{"formula": "Hf(OH)3-NHHf(OH)3 + HF reaction in water (Hf–N cleavage, cluster model of an oxidized Hf nitride surface)", "case": "3 further explicit waters, etchant at 1 mol/L, a path on which the metal first binds the new group", "xc": "r2SCAN-D4/SMD//B3LYP-D4", "remark": "this method missed its lab check; includes the metal's uptake of water; the metal may hold too few waters; forms with a further bridge, which can be much lower, were left out", "Gibbs energy of the intermediate relative to the separated reactants (with the bond whole and a new group other than water on the metal, 25 °C) [kJ/mol]": -207.2}
{"formula": "the aqueous cleavage of the Si-Br bond of Si(SiH3)3-Br (a cluster model of silicon after a halogen's etch) by HO2⁻ (keeping its O-O bond)", "case": "3 further explicit waters, etchant at 1 mol/L, associative path", "xc": "ωB97M-V/C-PCM//B3LYP-D4", "remark": "this method missed its lab check", "Gibbs energy of the intermediate relative to the separated reactants (adduct, 25 °C) [kJ/mol]": -81.3}